## L10 AuAg (space group No. 123), under biaxial strain of +1% in the (100) plane
PBE results
frequency of the lowest Γ-point optical mode (negative values denote imaginary frequencies): 83.27 cm-1

## Sr2H2ClBr (space group No. 99)
PBEsol results
frequency of the lowest Γ-point optical mode (negative values denote imaginary frequencies): 90.38 cm-1
mean high-frequency relative permittivity: 3.896
n∞ (orientational average): 1.974
extraordinary minus ordinary refractive index: 0.005

## MgCoO2 (space group No. 156)
rigid-ion Morse (force field) results
frequency of the lowest Γ-point optical mode (negative values denote imaginary frequencies): 59.99 cm-1

## AlB3N4 (space group No. 160)
PBE results
frequency of the lowest Γ-point optical mode (negative values denote imaginary frequencies): 200.9 cm-1
mean high-frequency relative permittivity: 4.829

## NbZr2W3N6 (space group No. 156)
MACE-MPA-0 (machine-learned potential) results
frequency of the lowest Γ-point optical mode (negative values denote imaginary frequencies): 34.11 cm-1

## Co3Fe (space group Pm-3m)
PBEsol results
frequency of the lowest Γ-point optical mode (negative values denote imaginary frequencies): 201.1 cm-1

## Sc2GaN3 (space group No. 71), under an applied pressure of 10 GPa
PBE results
frequency of the lowest Γ-point optical mode (negative values denote imaginary frequencies): 136.5 cm-1
mean high-frequency relative permittivity: 9.656
n∞ (orientational average): 3.107

## WTiO4 (space group No. 65)
PET-OMat-S (machine-learned potential) results
remark: doubtful: it relaxed to a cell whose proportions differ from the given one's by over 8%
frequency of the lowest Γ-point optical mode (negative values denote imaginary frequencies): -249.1 cm-1